Calculated properties

| Crystal | Space group | System | Functional | Remark | Result |
|---|---|---|---|---|---|
| AlPSe3 | R3 | sheet, 2L | vdW-DF3-opt2 | doubtful | electron affinity 4.17 eV |
| MgBaS2 (001) | Pmmn | film thickness 9.4 Å | WC | doubtful: it includes the strain energy of another functional's geometry | surface energy 0.41 J/m2 |